{"formula": "orthorhombic SrRh", "sg": "Pnma", "xc": "r²SCAN", "NN Rh–Rh separation [angstrom]": 2.42, "closest Sr–Rh contact distance [angstrom]": 3.05}
{"formula": "tetragonal BaMg2AuIn", "sg": "I4mm", "xc": "r²SCAN", "closest Mg–Au contact distance [angstrom]": 2.80, "closest Au–In contact distance [angstrom]": 2.88, "closest Ba–In contact distance [angstrom]": 3.61}
{"formula": "orthorhombic Ca3SeS2", "sg": "Immm", "xc": "r²SCAN", "closest Ca–S contact distance [angstrom]": 2.84, "closest Ca–Se contact distance [angstrom]": 2.89}
{"formula": "trigonal Ba3Pd2PaO9", "sg": "P-3m1", "xc": "r²SCAN", "closest Pd–O contact distance [angstrom]": 2.05, "closest Pa–O contact distance [angstrom]": 2.14, "closest Ba–O contact distance [angstrom]": 2.75}
{"formula": "hexagonal BaCu3Te3", "sg": "P63/m", "xc": "r²SCAN+rVV10", "closest Cu–Te contact distance [angstrom]": 2.60, "closest Ba–Cu contact distance [angstrom]": 3.46}
{"formula": "orthorhombic Am2TiO3", "sg": "Immm", "xc": "r²SCAN+U", "closest Ti–O contact distance [angstrom]": 1.97, "closest Am–O contact distance [angstrom]": 2.45}
{"formula": "TaNiVS4", "sg": "Imma", "xc": "r²SCAN", "closest Ni–S contact distance [angstrom]": 2.17, "closest Ta–S contact distance [angstrom]": 2.44, "closest V–S contact distance [angstrom]": 2.44}
{"formula": "BaAuAl", "sg": "P4/nmm", "xc": "r²SCAN", "closest Au–Al contact distance [angstrom]": 2.63, "closest Ba–Au contact distance [angstrom]": 3.45}
{"formula": "monoclinic CrFe6Al3", "sg": "P21/m", "xc": "r²SCAN", "NN Fe–Fe separation [angstrom]": 2.51, "closest Cr–Fe contact distance [angstrom]": 2.52, "closest Fe–Al contact distance [angstrom]": 2.54}
{"formula": "HfCo5", "sg": "F-43m", "xc": "r²SCAN", "NN Co–Co separation [angstrom]": 2.36, "closest Hf–Co contact distance [angstrom]": 2.77}
{"formula": "tetragonal YIrAl5", "sg": "P4/mmm", "xc": "r²SCAN", "closest Ir–Al contact distance [angstrom]": 2.52, "NN Al–Al separation [angstrom]": 2.68, "closest Y–Al contact distance [angstrom]": 3.01}
{"formula": "hexagonal MgNi2Si", "sg": "P63/mmc", "xc": "r²SCAN", "closest Ni–Si contact distance [angstrom]": 2.31, "closest Mg–Ni contact distance [angstrom]": 2.61}
{"formula": "tetragonal CaIrBi2", "sg": "P4/nmm", "xc": "r²SCAN+rVV10", "closest Ir–Bi contact distance [angstrom]": 2.76, "NN Bi–Bi separation [angstrom]": 3.18, "closest Ca–Ir contact distance [angstrom]": 3.22}
{"formula": "Ti2ZnN", "sg": "Cmcm", "xc": "r²SCAN", "closest Ti–N contact distance [angstrom]": 2.06, "NN Zn–Zn separation [angstrom]": 2.45}
{"formula": "Y2PtAgAl4", "sg": "Amm2", "xc": "r²SCAN", "closest Pt–Al contact distance [angstrom]": 2.59, "NN Al–Al separation [angstrom]": 2.62, "closest Ag–Al contact distance [angstrom]": 2.64, "closest Y–Pt contact distance [angstrom]": 2.91, "closest Y–Ag contact distance [angstrom]": 2.93}
{"formula": "tetragonal Ca2Eu2P2O", "sg": "I4/mmm", "xc": "r²SCAN", "closest Ca–O contact distance [angstrom]": 2.26, "closest Eu–O contact distance [angstrom]": 2.70, "closest Eu–P contact distance [angstrom]": 3.01}
{"formula": "tetragonal Sc11Al2Ge8", "sg": "I4/mmm", "xc": "r²SCAN", "closest Sc–Ge contact distance [angstrom]": 2.59, "NN Al–Al separation [angstrom]": 2.64}
{"formula": "CuIn2", "sg": "Fm-3m", "xc": "r²SCAN", "closest Cu–In contact distance [angstrom]": 2.73}
{"formula": "hexagonal ZrPdAl", "sg": "P-62m", "xc": "r²SCAN", "closest Pd–Al contact distance [angstrom]": 2.56, "closest Zr–Pd contact distance [angstrom]": 2.82}
{"formula": "trigonal ScAgPo2", "sg": "P-3m1", "xc": "r²SCAN+rVV10", "closest Sc–Po contact distance [angstrom]": 3.03, "closest Ag–Po contact distance [angstrom]": 3.06}
{"formula": "triclinic Cr3Nb5Se20", "sg": "P1", "xc": "r²SCAN+rVV10", "NN Se–Se separation [angstrom]": 2.34, "closest Nb–Se contact distance [angstrom]": 2.43, "closest Cr–Se contact distance [angstrom]": 2.49}
{"formula": "C8H6F3N5O2", "sg": "P-1", "xc": "r²SCAN+rVV10", "closest H–N contact distance [angstrom]": 1.05, "closest C–H contact distance [angstrom]": 1.08, "closest C–O contact distance [angstrom]": 1.25, "NN N–N separation [angstrom]": 1.31, "closest C–N contact distance [angstrom]": 1.33, "closest C–F contact distance [angstrom]": 1.34}
{"formula": "Ti3ZnCN", "sg": "P-3m1", "xc": "r²SCAN", "closest Ti–N contact distance [angstrom]": 2.04, "closest Ti–C contact distance [angstrom]": 2.06, "closest Ti–Zn contact distance [angstrom]": 2.82}
{"formula": "triclinic FrSb2Se4", "sg": "P-1", "xc": "r²SCAN+rVV10", "NN Se–Se separation [angstrom]": 2.39, "closest Sb–Se contact distance [angstrom]": 2.57, "closest Fr–Se contact distance [angstrom]": 3.67}